Computed values

According to revPBE, a two-dimensional (2D) nanosheet of vanadium(IV) sulfide (VS2) has an electron work function of 5.47 eV.
According to DFT-LDA, a two-dimensional (2D) nanosheet of TaRhTe4 has an electron work function of 4.75 eV.
At the GGA-PBE level, a two-dimensional (2D) nanosheet of titanium(IV) selenide (TiSe2) shows an electron work function of 5.33 eV.
At the r²SCAN+rVV10 level, a two-dimensional (2D) nanosheet of iron dichloride (FeCl2) shows an electron work function of 5.39 eV.
At the HSE06 hybrid DFT level, a sheet of ZrTe2 (remark: doubtful: this k-mesh is coarse for a metal) shows an electron work function of 4.83 eV.
According to GGA-PBEsol, a two-dimensional (2D) nanosheet of MoVS3Te (biaxially strained in plane by +2.4%) (remark: doubtful) has an electron work function of 5.88 eV.
At the DFT-LDA level, a two-dimensional (2D) nanosheet of ordered NbS1.5Se0.5 (remark: doubtful) shows an electron work function of 6.08 eV.
According to DFT-LDA, a two-dimensional (2D) nanosheet of TiSSe (remark: doubtful) has an electron work function of 5.63 eV.
According to GGA-PBEsol, a sheet of TiSTe (+1.5% uniaxial strain in its plane, at right angles to a shortest lattice vector, other dimensions held) has an electron work function of 5.11 eV.
According to GGA-PBE, a two-dimensional (2D) nanosheet of TiSnS4 (uniaxial ε = -1.5% along the shortest lattice translation) has an electron work function of 6.28 eV.
According to GGA-PBEsol, a two-dimensional (2D) nanosheet of MoSnS4 has an electron work function of 5.72 eV.
According to GGA-PBE, a two-dimensional (2D) nanosheet of TiReS4 has an electron work function of 5.81 eV.